[DFT-PBE] InGaNAs [Pm, no. 6], +1% biaxial strain parallel to (001): distance from In to its farthest first-shell neighbor = 2.517 Å, strain perpendicular to the (001) plane = -0.563 %
[DFT-PBE] FeCoAgPb [F-43m, no. 216] (remark: doubtful): density of states within about 0.2 eV of the Fermi energy = 0.632 states/eV per atom, spin polarization around the Fermi energy = -46.58 %
[PET-MAD-S 1.6 (machine-learned potential)] Ge3Sn3N8 [P-6, no. 174], -2.4% biaxial strain parallel to (0001): strain energy = 12.09 meV/atom, mean in-plane stress (negative in compression) = -5.574 GPa
[DFT-PBE] Pb2NbZrO6 [P4/mmm, no. 123]: density of states within about 0.2 eV of the Fermi energy = 0.351 states/eV per atom